Calculated properties

m-zirconium oxide, pair made of Zr-site Mg and O-site F (MgZr–FO), charge 0, spin 1/2, on the O site with 3 Zr at a mean 2.09 Å, about C1 symmetry, nucleus: Zr with 7 O at 2.03 to 2.26 Å, 2.2 Å from the atom with the most spin by PBEsol on HSE06 geometries (remark: this charge is never the stable one) => quadrupole interaction constant eQV_zz/h for zirconium-91 11.0 MHz, atomic spin population (Voronoi partitioning) -0.013 electrons